| Compound | Symmetry | Method | Theoretical smallest direct gap [eV] |
|---|---|---|---|
| LiAlS2 | #122 | r2SCAN0 | 5.533 |
| NaHgSbO4 | #82 | GW (G0W0 from HSE06) | 3.553 |
| Na4Ta3NbO12 | Im-3m | HISS | 4.270 |
| orthorhombic YAlO3 | - | DFT-LDA | 5.531 |